Simulation summary

| formula | case | theory | remark | total adsorption energy of the two co-adsorbed reactants (negative for exothermic adsorption) [eV] |
|---|---|---|---|---|
| Si0.5Ge0.5(100)-(2×1):H (one H per dimer atom) | etch step (*Si)Si(OH)3 + H2O(g) + H2O(g) → *SiH + H2O(g) + Si(OH)4(g) (H2O breaking the last Si-Si back bond, with a second H2O as the proton's relay; once the site has reacted with 2 H2O), at the Si that starts bonded to O at 1.63, O at 1.64, O at 1.65 and Si at 2.36 Å, whose 2.36 Å bond breaks, 1.22 nm² cell | r2SCAN+rVV10 | not checked against measurements; one random arrangement of the alloy | -1.04 |